Simulation summary

Q: What does DFT-PBEsol give for Cs$_{3}$RhH$_{6}$ [Fm-3m]?
A: The electron effective mass is 0.48 mₑ.

Q: What does SCAN+rVV10 give for Cs2GeClBr3 [Immm] (-3% biaxial strain in the (001) plane, other dimensions held)?
A: The electron effective mass is 0.13 mₑ.

Experiment gives WO3 (P21/c) at ambient pressure an electron mass of 0.9 m_e (298 K, approximate value).
Task: estimate the DFT-PBEsol result for tungsten trioxide [Pm-3m] (at 20 GPa) (remark: doubtful).
Answer: electron effective mass 0.23 mₑ

Task: estimate the TASK result for strontium indate [I4/mmm].
Answer: electron effective mass 0.31 mₑ